Simulation summary

Formula; Space group; Method; Result
HgHfCl6; R-3; r²SCAN+rVV10; "hole effective mass in the ab plane 2.4 m0; c-axis hole mass mh,c 3.1 m0"
PbIr4S8; C2; DFT-r2SCAN; density of states at the Fermi level with spin-orbit coupling 0.11 per eV per atom
BaMnAsF; P4/nmm; DFT-r2SCAN; "average Bader volume per Ba atom 25.1 Å³; average Bader volume per Mn atom 14.6 Å³; average Bader volume per As atom 32.7 Å³; average Bader volume per F atom 15.1 Å³"
Ca2Cu(PO4)2; C2/m; r²SCAN+U; "copper 3d occupation number per atom 9.2; centroid of the occupied Cu 3d PDOS (E_VBM = 0) -3.33 eV; phosphorus 3p occupation number per atom 1.0; centroid of the occupied P 3p PDOS (E_VBM = 0) -5.01 eV; oxygen 2p occupation number per atom 5.1; centroid of the occupied O 2p PDOS (E_VBM = 0) -2.81 eV"